Simulation summary

ωB97M-V/SMD//B3LYP-D4 with no outer waters predicts that [Pb(C3H4N2)(OH)(H2O)2]⁺ in aqueous solution (distorted seesaw, singlet, ligand bound by 1 ring N, protonated at ring N; ligand, in any protonation state: pyrazole) has a Wiberg bond index between Pb and the ring N of the ligand of 0.36, a bond order between lead and coordinated OH⁻ from Wiberg analysis of 0.55 and a Wiberg bond index for Pb–O(aqua) of 0.19.